Rh2IrTa3 (space group No. 123), (101) face, 5.5 Å film / DFT-r2SCAN / work function: 4.1 eV
Ta2CN (space group No. 187), (11-20) face, 7.4 Å film / DFT (LDA) / work function: 4.3 eV
Mg3Si2 (space group No. 96), (100) face, 7.8 Å film / DFT-r2SCAN / work function: 3.8 eV
In3Ti3Sc (space group No. 176), (10-11) face, 7.8 Å film / DFT-PBEsol / work function: 4.0 eV